Computed values

Interstitial H (charge 0; as H on metal; nearest metals Zn at 1.8 Å, In at 2.2 Å, In at 3.0 Å, Zn at 3.1 Å and Zn at 3.3 Å) in amorphous InGaZnO₄ with a low mass density of 5.53 g cm⁻³ was studied in DFT-HSE06 (remark: not checked against measurements; a learned potential made the glass; the structure isn't a minimum in HSE06), where its energy relative to the mean of the two neighbouring charge states (positive if this form is never stable, counting only the hydride at -1) equals 2.34 eV.
Within DFT-HSE06, interstitial H (charge 0; as H on metal; nearest metals Ga at 2.0 Å, Ga at 2.4 Å, Ga at 2.9 Å, Ga at 3.0 Å and Ga at 3.0 Å) in a-GaZnO (Ga:Zn = 5:1) (remark: not checked against measurements; a learned potential made the glass) is found to have an energy relative to the mean of the two neighbouring charge states (positive if this form is never stable, counting only the hydride at -1) of 1.94 eV.